Simulation summary

FePd4 (I4/m); r2SCAN meta-GGA; net moment: 0.9 μB per atom
NiLuCsSe3 (P2_1/m, no. 11); r2SCAN+rVV10; net moment: 0.0 μB per atom
CuMo2O7 (P2/c); r2SCAN meta-GGA; net moment: 0.0 μB per atom
ScAm3O6 (R-3); r2SCAN meta-GGA; net moment: 1.8 μB per atom
TiKCs2Br6 (Immm, no. 71); r2SCAN+U+rVV10; net moment: 0.1 μB per atom
Ag7SrF12 (Cm, no. 8); r2SCAN meta-GGA; net moment: 0.0 μB per atom
Ti3SCl7 (P3, no. 143); r2SCAN+U+rVV10; net moment: 0.3 μB per atom
PaNa2Po3 (C2/m, no. 12); r2SCAN+rVV10; net moment: 0.0 μB per atom
MgCr2Te4 (Fd-3m); r2SCAN+rVV10; net moment: 0.9 μB per atom
Sn4Cu3O12 (Im-3, no. 204); r2SCAN meta-GGA; net moment: 0.1 μB per atom
CrAg2Au8 (P-1); r2SCAN meta-GGA; net moment: 0.0 μB per atom
CoNa6S4 (P6_3mc, no. 186); r2SCAN meta-GGA; net moment: 0.0 μB per atom
AlCr4Ta5 (P4/mmm, no. 123); r2SCAN meta-GGA; net moment: 0.0 μB per atom
Ti3Te3S (P2_1/m, no. 11); r2SCAN meta-GGA; net moment: 0.1 μB per atom
Fe2YAsN (Cmcm, no. 63); r2SCAN meta-GGA; net moment: 0.0 μB per atom
AgCO3 (C2/c); r2SCAN meta-GGA; net moment: 0.0 μB per atom
TiCoI6 (C2/m, no. 12); r2SCAN+U+rVV10; net moment: 0.0 μB per atom
Ca5Ba (Cm, no. 8); r2SCAN meta-GGA; net moment: 0.0 μB per atom
PaHSeI (R3m, no. 160); r2SCAN+rVV10; net moment: 0.2 μB per atom
Co2BaN2 (I4/mcm, no. 140); r2SCAN meta-GGA; net moment: 0.0 μB per atom
K3GdB6H24 (P2_1/c, no. 14); r2SCAN meta-GGA; net moment: 0.2 μB per atom
MnAl2TiO6 (R3); r2SCAN+U; net moment: 0.0 μB per atom
MnNa3Cs3Cl8 (R-3m, no. 166); r2SCAN+U+rVV10; net moment: 0.3 μB per atom
BiSr6O8 (Fm-3m, no. 225); r2SCAN meta-GGA; net moment: 0.0 μB per atom
ZnBiCa2O5 (Cmc2_1, no. 36); r2SCAN meta-GGA; net moment: 0.0 μB per atom
CoNa2GeO4 (Pc, no. 7); r2SCAN+U; net moment: 0.4 μB per atom
CdCeRbSe3 (Cmcm, no. 63); r2SCAN+rVV10; net moment: 0.0 μB per atom
UKSi2O7 (P4/mbm, no. 127); r2SCAN+U; net moment: 0.0 μB per atom
AuPt6Cr (P4/mmm, no. 123); r2SCAN meta-GGA; net moment: 0.0 μB per atom
BaMn(SO4)2 (C2/m); r2SCAN+U; net moment: 0.0 μB per atom
Os3PaTl2O12 (R-3m, no. 166); r2SCAN meta-GGA; net moment: 0.0 μB per atom
PbCuCe (P6_3/mmc, no. 194); r2SCAN meta-GGA; net moment: 0.0 μB per atom